Computed values

[DFT (r2SCAN)] Ta2NbRh [Ama2, no. 40]: bulk modulus = 230 GPa
[DFT (r2SCAN)] V5Ru6Ge [P2/m, no. 10]: bulk modulus = 259 GPa
[DFT (r2SCAN)] Mg2Ta2Ir3 [R-3m, no. 166]: bulk modulus = 154 GPa
[DFT (r2SCAN)] CaAgIrF6 [P-31c, no. 163]: bulk modulus = 42 GPa
[DFT (r2SCAN)] Tb8Rh5C12 [C2/m, no. 12]: bulk modulus = 120 GPa
[DFT (r2SCAN)] ScNi2IrB [P4/mmm, no. 123]: bulk modulus = 196 GPa
[r²SCAN+rVV10] Cu2AlGeTe4 [I-42m, no. 121]: bulk modulus = 53 GPa
[r²SCAN+rVV10] C10H10N2O3 [P-1]: bulk modulus = 22 GPa
[r²SCAN+rVV10] SrLa2Bi9 [P4/mmm, no. 123]: bulk modulus = 55 GPa
[DFT (r2SCAN)] Pd2CuAl3 [P-3m1, no. 164]: bulk modulus = 161 GPa
[DFT (r2SCAN)] SrNb2V2O11 [R-3m]: bulk modulus = 100 GPa
[DFT (r2SCAN)] Ca2OTe [P4/nmm, no. 129]: bulk modulus = 57 GPa
[r²SCAN+U] MgFeSi2O6 [C2/c, no. 15]: bulk modulus = 122 GPa
[DFT (r2SCAN)] CoNi [R-3m, no. 166]: bulk modulus = 224 GPa
[DFT (r2SCAN)] Ba4N12Te [R-3, no. 148]: bulk modulus = 32 GPa
[DFT (r2SCAN)] ordered ScMgIn0.5Ga0.5 [P-6m2, no. 187]: bulk modulus = 66 GPa
[DFT (r2SCAN)] IrSi2 [Fm-3m, no. 225]: bulk modulus = 201 GPa
[DFT (r2SCAN)] Sr4Ir [Fdd2]: bulk modulus = 17 GPa
[DFT (r2SCAN)] NbFeAs [F-43m, no. 216]: bulk modulus = 202 GPa
[DFT (r2SCAN)] Cu2ZrTeS2 [C2/m, no. 12]: bulk modulus = 37 GPa
[r²SCAN+rVV10] Cs4LaAc3S8 [R-3m]: bulk modulus = 39 GPa
[DFT (r2SCAN)] Zr2Nb2Rh [I4/mmm]: bulk modulus = 153 GPa
[DFT (r2SCAN)] CaPtGa2 [Cmcm]: bulk modulus = 69 GPa
[DFT (r2SCAN)] Ni3Rh4Ir2 [C2/m, no. 12]: bulk modulus = 262 GPa